Calculated properties

formula & system & theory & remark & activation energy of permeability (peak of the lowest-barrier path across the glass, gas-phase reference) [eV] & percolation barrier for diffusion through the glass, measured from the deepest site [eV] \\
\hline
amorphous AlN & one Ar atom, at one cell's bottleneck, in a ring of 6 Al and 6 N atoms, centred 1.68 Å from the nearest atom of the undisturbed glass, closest contact Ar to N 2.36 Å & rev-vdW-DF2 on r2SCAN+rVV10 geometries & not checked against measurements; a learned potential made the glass; bonds of the glass change; a lower path may be missing & 7.36 & 4.03 \\
amorphous phase of ZrSiO$_{4}$ & one N2 molecule, at one cell's bottleneck, in a ring of 5 Zr, 4 Si and 9 O atoms, centred 1.87 Å from the nearest atom of the undisturbed glass, closest contact N to O 2.45 Å & rev-vdW-DF2 on r2SCAN+rVV10 geometries & not checked against measurements; a learned potential made the glass; bonds of the glass change & 1.47 & 1.06 \\